WCoB [P21/m] by r2SCAN meta-GGA → ε$_{2}$^inter(3 eV) 21, ε$_{2}$^inter(5 eV) 12
orthorhombic AuRu$_{5}$Y$_{6}$ [Immm, No. 71] by r2SCAN meta-GGA → ε$_{2}$^inter(0.5 eV) 59, ε$_{2}$^inter(0.75 eV) 33, ε$_{2}$^inter(1 eV) 26, ε$_{2}$^inter(1.25 eV) 22, ε$_{2}$^inter(1.5 eV) 18, ε$_{2}$^inter(2 eV) 11
rhombohedral Cu$_{9}$YCa$_{2}$ [R$\bar{3}$m, No. 166] by r2SCAN meta-GGA → ε$_{2}$^inter(3 eV) 7.2, ε$_{2}$^inter(5 eV) 5.6
orthorhombic CuPd$_{6}$Mg$_{5}$ [Immm, No. 71] by r2SCAN meta-GGA → ε$_{2}$^inter(3 eV) 7.1, ε$_{2}$^inter(5 eV) 4.5
BaNi9P5 [P63/mmc] by r2SCAN meta-GGA → ε$_{2}$^inter(3 eV) 10, ε$_{2}$^inter(5 eV) 7.5
monoclinic Sn$_{8}$AgPd$_{2}$ [C2/m, No. 12] by r2SCAN meta-GGA → ε$_{2}$^inter(0.5 eV) 119, ε$_{2}$^inter(0.75 eV) 80, ε$_{2}$^inter(1 eV) 66, ε$_{2}$^inter(1.25 eV) 51, ε$_{2}$^inter(1.5 eV) 42, ε$_{2}$^inter(2 eV) 24
tetragonal In$_{3}$Au$_{4}$ [I4/mmm, No. 139] by r2SCAN meta-GGA → ε$_{2}$^inter(3 eV) 9.4, ε$_{2}$^inter(5 eV) 3.7
tetragonal Sn$_{3}$In$_{4}$Ba [P4/mmm, No. 123] by r2SCAN meta-GGA → ε$_{2}$^inter(3 eV) 16, ε$_{2}$^inter(5 eV) 3.5
tetragonal InPt$_{5}$Mg$_{4}$ [P4/mmm, No. 123] by r2SCAN meta-GGA → ε$_{2}$^inter(0.5 eV) 64, ε$_{2}$^inter(0.75 eV) 25, ε$_{2}$^inter(1 eV) 22, ε$_{2}$^inter(1.25 eV) 20, ε$_{2}$^inter(1.5 eV) 18, ε$_{2}$^inter(2 eV) 14
cubic InY$_{3}$B [Pm$\bar{3}$m, No. 221] by r2SCAN meta-GGA → ε$_{2}$^inter(3 eV) 14, ε$_{2}$^inter(5 eV) 6.4
Fe2VSi [Fm-3m] by r2SCAN meta-GGA → ε$_{2}$^inter(0.5 eV) 15, ε$_{2}$^inter(0.75 eV) 19, ε$_{2}$^inter(1 eV) 22, ε$_{2}$^inter(1.25 eV) 23, ε$_{2}$^inter(1.5 eV) 25, ε$_{2}$^inter(2 eV) 28
orthorhombic In$_{4}$NiMg [Cmcm, No. 63] by r2SCAN meta-GGA → ε$_{2}$^inter(0.5 eV) 90, ε$_{2}$^inter(0.75 eV) 81, ε$_{2}$^inter(1 eV) 60, ε$_{2}$^inter(1.25 eV) 47, ε$_{2}$^inter(1.5 eV) 43, ε$_{2}$^inter(2 eV) 30
CaPt5As [P4/mmm] by r2SCAN meta-GGA → ε$_{2}$^inter(0.5 eV) 18, ε$_{2}$^inter(0.75 eV) 22, ε$_{2}$^inter(1 eV) 26, ε$_{2}$^inter(1.25 eV) 32, ε$_{2}$^inter(1.5 eV) 37, ε$_{2}$^inter(2 eV) 30
tetragonal SnAg$_{5}$Mg$_{4}$ [P4/mmm, No. 123] by r2SCAN meta-GGA → ε$_{2}$^inter(3 eV) 6.4, ε$_{2}$^inter(5 eV) 2.4
monoclinic TaHfTe$_{4}$ [C2/m, No. 12] by r2SCAN+rVV10 → ε$_{2}$^inter(0.5 eV) 16, ε$_{2}$^inter(0.75 eV) 18, ε$_{2}$^inter(1 eV) 16, ε$_{2}$^inter(1.25 eV) 14, ε$_{2}$^inter(1.5 eV) 8.6, ε$_{2}$^inter(2 eV) 6.1
Fe2MnAl [F-43m] by r2SCAN meta-GGA → ε$_{2}$^inter(0.5 eV) 46, ε$_{2}$^inter(0.75 eV) 31, ε$_{2}$^inter(1 eV) 20, ε$_{2}$^inter(1.25 eV) 18, ε$_{2}$^inter(1.5 eV) 18, ε$_{2}$^inter(2 eV) 17
hexagonal Zn$_{3}$ScLa$_{2}$ [P6$_{3}$/mmc, No. 194] by r2SCAN meta-GGA → ε$_{2}$^inter(3 eV) 7.7, ε$_{2}$^inter(5 eV) 8.2
tetragonal SnZn$_{2}$Mg$_{5}$ [I4/mcm, No. 140] by r2SCAN meta-GGA → ε$_{2}$^inter(0.5 eV) 106, ε$_{2}$^inter(0.75 eV) 83, ε$_{2}$^inter(1 eV) 74, ε$_{2}$^inter(1.25 eV) 41, ε$_{2}$^inter(1.5 eV) 32, ε$_{2}$^inter(2 eV) 21
orthorhombic Cu$_{2}$YCa [Amm2, No. 38] by r2SCAN meta-GGA → ε$_{2}$^inter(0.5 eV) 84, ε$_{2}$^inter(0.75 eV) 67, ε$_{2}$^inter(1 eV) 40, ε$_{2}$^inter(1.25 eV) 28, ε$_{2}$^inter(1.5 eV) 19, ε$_{2}$^inter(2 eV) 8.3
tetragonal SnPd$_{4}$La$_{2}$P$_{3}$ [P$\bar{4}$m2, No. 115] by r2SCAN meta-GGA → ε$_{2}$^inter(3 eV) 11, ε$_{2}$^inter(5 eV) 9.1
tetragonal AlPdTa [I4mm, No. 107] by r2SCAN meta-GGA → ε$_{2}$^inter(3 eV) 15, ε$_{2}$^inter(5 eV) 12
trigonal NiMnSb$_{2}$ [P$\bar{3}$m1, No. 164] by r2SCAN meta-GGA → ε$_{2}$^inter(3 eV) 13, ε$_{2}$^inter(5 eV) 8.5
tetragonal SnPdBaGe$_{2}$ [I4mm, No. 107] by r2SCAN meta-GGA → ε$_{2}$^inter(3 eV) 13, ε$_{2}$^inter(5 eV) 7.5
cubic RuCoHfSc [F$\bar{4}$3m, No. 216] by r2SCAN meta-GGA → ε$_{2}$^inter(3 eV) 17, ε$_{2}$^inter(5 eV) 12
orthorhombic Al$_{9}$Zn$_{2}$Y$_{3}$ [Immm, No. 71] by r2SCAN meta-GGA → ε$_{2}$^inter(3 eV) 23, ε$_{2}$^inter(5 eV) 6.2
monoclinic AlSc$_{6}$As$_{2}$Se$_{3}$ [C2/m, No. 12] by r2SCAN meta-GGA → ε$_{2}$^inter(3 eV) 8.6, ε$_{2}$^inter(5 eV) 8.5
Zr3PdC [Cmcm] by r2SCAN meta-GGA → ε$_{2}$^inter(0.5 eV) 68, ε$_{2}$^inter(0.75 eV) 45, ε$_{2}$^inter(1 eV) 34, ε$_{2}$^inter(1.25 eV) 33, ε$_{2}$^inter(1.5 eV) 28, ε$_{2}$^inter(2 eV) 18
Ca5In4Al [P4/mmm] by r2SCAN meta-GGA → ε$_{2}$^inter(0.5 eV) 6.3, ε$_{2}$^inter(0.75 eV) 7.9, ε$_{2}$^inter(1 eV) 12, ε$_{2}$^inter(1.25 eV) 15, ε$_{2}$^inter(1.5 eV) 20, ε$_{2}$^inter(2 eV) 12
tetragonal MnCrV$_{2}$ [P4/mmm, No. 123] by r2SCAN meta-GGA → ε$_{2}$^inter(3 eV) 33, ε$_{2}$^inter(5 eV) 11
tetragonal Zn$_{3}$Au$_{4}$MgY$_{2}$ [P$\bar{4}$m2, No. 115] by r2SCAN meta-GGA → ε$_{2}$^inter(3 eV) 6.9, ε$_{2}$^inter(5 eV) 7.0
orthorhombic InPtCa$_{2}$ [Amm2, No. 38] by r2SCAN meta-GGA → ε$_{2}$^inter(3 eV) 6.4, ε$_{2}$^inter(5 eV) 3.6
Ir2PdZn8 [Cmmm] by r2SCAN meta-GGA → ε$_{2}$^inter(3 eV) 9.9, ε$_{2}$^inter(5 eV) 7.2